formula & space group & case & method & remark & result \\
\hline
ordered Si$_{0.5}$Ge$_{0.5}$ & F-43m & recoiling Si atom, one 11.9 eV recoil event along [0.27 -0.77 1] in a 144-atom cell at 0 K, 4-fold coordinated by Ge, launched 48° from the vector to a bonded neighbour, initial line of flight passing 1.0 Å from the Si atom 3.8 Å ahead & r2SCAN molecular dynamics & - & potential energy over the perfect crystal's (at 37.53 fs) 7.00 eV; potential energy over the perfect crystal's (at 55.14 fs) 8.70 eV; potential energy over the perfect crystal's (at 83.97 fs) 9.35 eV; potential energy over the perfect crystal's (at 123.71 fs) 9.97 eV; potential energy over the perfect crystal's (at 188.3 fs) 9.36 eV; potential energy over the perfect crystal's (at 277.73 fs) 8.94 eV \\
NH$_2$/NH-terminated amorphous Si$_3$N$_4$ (4.3 NH$_2$/nm², 4.3 NH/nm²) & - & reaction [C5HF6O2]* + Ru(EtCp)2 → EtCp* + [C5HF6O2]Ru(EtCp) (Ru(EtCp)2 = bis(ethylcyclopentadienyl)ruthenium) at a full inhibitor layer of hexafluoroacetylacetone (enol) (bound by Hhfac + NH2* → C5HO2F6* + NH3; 1.7 per nm²), at a gas pressure of 10 Pa, in a 1.16 nm² simulation cell & transition-state theory on HSE06-D3(BJ)//r2SCAN+rVV10 & not checked against measurements; from a constrained structure, not a true saddle; its edge-sharing tetrahedra may be unusually reactive; one patch of a glass that a learned potential made; the final products' energy is unknown; the slab has a lower form; with estimated vibrations & log10 of the net rate per site in s⁻¹, ignoring competing reactions (150 °C) -59.7; log10 of the net rate per site in s⁻¹, ignoring competing reactions (250 °C) -48.6; log10 of the net rate per site in s⁻¹, ignoring competing reactions (350 °C) -41.0 \\
alpha-Al2O3 & R-3c & Si on Al's site next to interstitial H, charge -1, spin 1/2, about C3 symmetry, nucleus: Si with 1 H at 1.41 Å and 3 O at 1.80 Å, part of the defect and with the most spin & r2SCAN on HSE06 geometries & - & net spin on the atom (in its Voronoi cell) 0.562 electrons \\
Si$_2$Cl$_6$/m-HfO$_2$(-111) adsorption system, fluorinated surface with 18.3 fluorine atoms/nm² & - & intact molecule, surface coverage 0.76 nm^-2 & r2SCAN+rVV10 & the surface is metastable, as it has a lower form & net Bader charge on the adsorbate 0.04 e; vacuum level shift on adsorption -0.01 eV \\
clean tungsten (110) surface & - & reaction [C5H4N]* + Hf(MeCp)2Me(OMe) → Me* + [C5H4N]Hf(MeCp)2(OMe)* (Hf(MeCp)2Me(OMe) = methoxo(methyl)bis(methylcyclopentadienyl)hafnium) at a full inhibitor layer of pyridine (bound by pyridine → C5H4N* + ½ H2; 4.7 per nm²), supercell area of 1.48 nm² & r2SCAN+rVV10 & not checked against measurements; from a constrained structure, not a true saddle & transition-state energy (relative to the separated reactants) 3.31 eV; activation barrier (from the adsorbed state) 4.02 eV \\
(3 NH$_2$ + 1 NH$_3$) per 4 top Al atoms on AlN(0001) & - & bis(ethylbenzene)molybdenum adsorbed, supercell area of 1.00 nm² & HSE06-D3(BJ)//r2SCAN+rVV10 & not checked against measurements; a structure isn't fully relaxed; the polar slab has an unscreened field & molecular adsorption energy (negative if bound) -0.97 eV \\
Al$_3$Ta & I4/mmm & slip by [100] on (010), glide plane in the 1.92 Å interlayer gap & DFT-r2SCAN & not checked against measurements & unstable stacking fault energy (relaxed only along the normal) 2354 mJ/m²; fraction of the slip at the energy's maximum (relaxed only along the normal) 0.5; greatest restoring stress (relaxed only along the normal) 27.35 GPa \\
S + Mn system (two neutral atoms in free space) & - & lowest electronic state found, head-on collision, vs. center-of-mass energy & scalar-relativistic MP2 & not checked against measurements & distance of closest approach (at 1000 eV) 0.4657 Å; distance of closest approach (at 3000 eV) 0.3083 Å \\